formula  symmetry  case  method  result
Ag  Fm-3m  W substituting for Ag at an intrinsic stacking fault (ISF) on (111)  DFT (r2SCAN)  magnetic moment of W at the site nearest the fault plane 2.23 Bohr magnetons; magnetic moment of the tungsten atom at a site remote from the fault plane 2.10 Bohr magnetons
Cu  Fm-3m  solute W on the (100) surface, unreconstructed, with the step along [011], on the vicinal (9 -1 1) surface with terraces 11.4 Å wide, one W per 7.6 Å of step, with W as an adatom on the terrace  DFT (PBEsol)  atomic magnetic moment of tungsten 1.8 Bohr magnetons
AlTa2C  P6_3/mmc  vacancy-mediated migration of tungsten, on Al's site, paired with a vacancy of Al  DFT (r2SCAN)  magnetic moment of W in the lowest-energy state 0.0 Bohr magnetons; ΔV_rel (ground state) 1.1 Å3; minimum W-Ta distance in the ground state 2.80 Å; minimum W-Al distance in the ground state 2.92 Å
Hf  P6_3/mmc  vacancy-mediated migration of tungsten, on Hf's site, paired with a vacancy of Hf  DFT (r2SCAN)  magnetic moment of W in the lowest-energy state 0.0 Bohr magnetons; ΔV_rel (ground state) -15.9 Å3; minimum W-Hf distance in the ground state 2.92 Å
Ti2N  P4_2/mnm  W_Ti defect  DFT (r2SCAN)  atomic magnetic moment of tungsten 0.0 Bohr magnetons; relaxation volume ΔV_rel -0.7 Å3; minimum W-N distance 2.06 Å
Au  Fm-3m  W_Au at the unstable stacking fault along the 1/6[11-2] slip path on (111)  DFT (r2SCAN)  magnetic moment of W at the site nearest the fault plane 1.44 Bohr magnetons; magnetic moment of the tungsten atom at a site remote from the fault plane 1.24 Bohr magnetons
Ti2AlN  P63/mmc  W migration by the interstitial mechanism  DFT (r2SCAN)  W magnetic moment at the saddle point 0.0 Bohr magnetons; V_rel (saddle point) 14.7 Å3; minimum W-Al distance at the transition state 2.44 Å; minimum W-Ti distance at the transition state 2.55 Å